First-principles data

Task: estimate the r2SCAN result for neutral Rh_{Ga} (next to 4 Fe and 8 Rh) in FeRh4AuGa2 (P4/mmm) (32-atom supercell, elemental reference states) (remark: doubtful: it relaxed to a cell whose proportions differ from the given one's by over 8%).
Answer: energy of formation 2.52 eV

Q: What does HSE06 give for Cd_{Cu} in chalcopyrite CuGaSe2 (I-42d) (dopant: Cd, 10%)?
A: The calculated largest Eg near the Fermi energy is 1.162 eV and the calculated gap between the highest occupied and lowest unoccupied levels is 0.000 eV.
In experiments on undoped CuGaSe2 (I-42d), the band gap is 1.63 eV.

Task: estimate the PBEsol result for the (11-20) surface of Zr2TaC2N (P3m1) (t_film = 8.1 Å).
Answer: density of electronic states g(E) within roughly 0.2 eV on either side of the Fermi level 0.362 states/eV per atom

Q: What does r2SCAN give for Au3Ag7Al (P3)?
A: The unit cell dimension a is 5.716 Å and the length of lattice vector c is 7.027 Å.

Q: What does HSEsol give for Ag2In5Sn (Cm)?
A: The density of electronic states g(E) within roughly 0.2 eV on either side of the Fermi level is 0.337 states/eV per atom.

Q: What does PBEsol give for neutral v_{Fe} (12-fold site) in ZrFe6P4 (P-6m2) (33-atom supercell)?
A: The density of electronic states g(E) within roughly 0.4 eV on either side of the Fermi level is 0.793 states/eV per atom.

Q: What does r2SCAN+SOC give for LaGa2Ge2 (P-3m1)?
A: The density of electronic states g(E) within roughly 0.2 eV on either side of the Fermi level is 0.353 states/eV per atom.

Q: What does r2SCAN give for Ca2Cu3 (P-3m1)?
A: The atomic volume is 23.7 Å3/atom.

Q: What does MS-B86bl give for neutral As_{In} (site 1 of 3) in In3Al3P5As (P1) (24-atom supercell, elemental reference states) (remark: doubtful: it includes the strain energy of another functional's geometry)?
A: The energy of formation is 1.93 eV.

Task: estimate the r2SCAN result for the (001) surface of CrCu8 (I4/mmm) (3.6 Å film).
Answer: net spin moment 0.51 μ_B/atom

Task: estimate the HSE06 result for the (11-20) surface of SrGe2 (R-3m) (t_film = 6.2 Å) (remark: doubtful: it includes the strain energy of another functional's geometry).
Answer: surface energy 0.62 J m⁻²

Task: estimate the HSE06 result for Nb_{Ti} in TiNi2ZnAl4 (I4/mmm) (1 in every 4 substituted).
Answer: substitution energy -0.33 eV

Task: estimate the PET-MAD-S 1.6 (machine-learned potential) result for AgCuZn2 (I-4m2).
Answer: G_VRH 24.42 GPa, isotropic Young's modulus in the Voigt–Reuss–Hill (VRH) scheme 67.84 GPa, single-crystal elastic constant C11 115.1 GPa, single-crystal elastic constant C12 108.8 GPa, single-crystal elastic constant C13 89.99 GPa and single-crystal elastic constant C33 114.8 GPa

Q: What does r2SCAN give for Fe4Co3Pd (I4/mmm) (remark: doubtful: it relaxed to a cell whose proportions differ from the given one's by over 8%)?
A: The calculated E_gap is 0.00 eV.

Task: estimate the r2SCAN result for a neutral B interstitial in Sc8Te (P-62m) (27-atom cell).
Answer: density of electronic states g(E) within roughly 0.4 eV on either side of the Fermi level 1.033 states/eV per atom

Task: estimate the r2SCAN result for a (001) film of RbAgS3 (about 10 Å thick (on the ordered crystal's own axes), with Se for the outermost S).
Answer: electron affinity 3.19 eV

Task: estimate the MACE-MPA-0 (machine-learned potential) result for ordered PdSe1.25S0.75 (R3).
Answer: atomic volume 19.4 Å3/atom

Task: estimate the HSEsol result for a neutral B interstitial in Pd3Pb2Te2 (Pmmn) (28-atom cell).
Answer: density of electronic states g(E) within roughly 0.4 eV on either side of the Fermi level 0.266 states/eV per atom

Task: estimate the r2SCAN result for neutral v_{W} (next to 1 Mo, 3 Nb and 4 W) in Nb2W3Mo2 (R-3m) (28-atom supercell, elemental reference states).
Answer: energy of formation 4.33 eV

Task: estimate the HSE12s result for the (101) surface of Ca2LaZn3 (P4/mmm) (t_film = 10.3 Å).
Answer: WF 3.02 eV

Q: What does r2SCAN give for Ta substituting for Nb in NbW6Mo (Cmmm) (1 in 4)?
A: The unit cell dimension a is 6.356 Å, the unit-cell parameter b is 9.001 Å, the length of lattice vector c is 4.499 Å, the avg. dopant–NN distance (8 neighbors) is 2.761 Å and the per-atom volume change ΔV/V0 is 0.002 %.

Task: estimate the vdW-DF2 result for the (110) surface of Co2CuAl2 (I4/mmm) (t_film = 6.0 Å).
Answer: calculated E_gap 0.00 eV

Q: What does r2SCAN give for the (100) surface of ordered CdSe0.5Te0.5 (P4/nmm) (t_film = 6.2 Å)?
A: The WF is 4.91 eV.

Q: What does r2SCAN give for neutral Pd_{Pt} (site 1 of 4) in Pt9Pd2Au (P4/mmm) (24-atom supercell, elemental reference states)?
A: The energy of formation is -0.26 eV.